With r2SCAN, we obtain for Fe₂Pd (311) (Fd-3m) a work function Φ of 4.3 eV.
With r2SCAN, we obtain for Nb₅Si₃ (321) (I4/mcm) a work function Φ of 4.1 eV.
Calculations on hexagonal Mn₅Si₃ (11-22) with r2SCAN yield a work function Φ of 4.3 eV.
With r2SCAN, we obtain for Ni₂Ge (10-12) (P6₃/mmc) (non-spin-polarized) a work function Φ of 4.8 eV.
With r2SCAN, we obtain for V₃Zn (211) (Pm-3n) a work function Φ of 4.0 eV.
Calculations on Ba₃MoN₃ (11-20) (P6₃/m) with r2SCAN yield a work function Φ of 1.9 eV.
With r2SCAN, we obtain for the (01-13) surface of ZrTi2N2 (P-3m1) a work function Φ of 3.1 eV.
Calculations on the (20-1) surface of Dy2Hg3 (P21/m) with r2SCAN yield a work function Φ of 3.0 eV.
Calculations on Hf₂Pt₃Zn (01-12) (P-3m1) with r2SCAN yield a work function Φ of 4.3 eV.
With r²SCAN+rVV10, we obtain for Ba₈CuIn₂ (010) (C2/m) a work function Φ of 2.7 eV.
With r2SCAN, we obtain for Ta₄SiB (211) (P4/mcc) a work function Φ of 4.4 eV.
With r2SCAN, we obtain for the (105) surface of Mn3Co4Al (I4/mmm) a work function Φ of 4.0 eV.